1. BrClF$_2$Pb$_2$ (space group No. 99): PET-MAD-S 1.6 (machine-learned potential) enthalpy of formation -2.0 eV per atom
2. Co$_2$Fe$_5$Ni$_2$Pd (space group No. 123), ε = +1.5% along [001], all other strain components zero: PBE net spin moment 1.9 Bohr magnetons per atom
3. Li$_2$S$_6$TaV (space group No. 146): PET-OMAD-S (machine-learned potential) minimum optical phonon frequency ω$_{min}$ at the Γ point (imaginary modes negative) -52.08 cm⁻¹
4. Tl3ClBr2 (space group P-6m2), +1.2% biaxial strain in the (0001) plane: PBE minimum optical phonon frequency ω$_{min}$ at the Γ point (imaginary modes negative) 14.25 cm⁻¹